Computed values

formula	theory	Cr-H distance to the leaving ligand in the reactant [Å]	total Wiberg-Mayer bond order to the leaving ligand	relaxed force constant of the bond that breaks [N/m]	Bader charge on the leaving ligand in the reactant [e]	electronic dissociation energy to unrelaxed fragments [kJ/mol]
gas-phase reaction CrO2H2 → CrO2H + H	PBE0-D3(BJ)	1.570	0.76	225	-0.26	219